With r2SCAN+rVV10, we obtain for the band of the twist of CH2 bonded to two C (the higher in wavenumber of 2 such; one mode per cell) at the reacting site after the step O-H* + SiMe3(NC4H8) → O-SiMe2(NC4H8)* + CH4 on low-cristobalite SiO₂(101) (single-silanol coverage: 4.9 nm⁻²) (computational cell 1.6 nm² in area) (remark: such values missed their lab check in r2SCAN+rVV10; the product may have lower forms) a harmonic wavenumber of 1264 cm-1.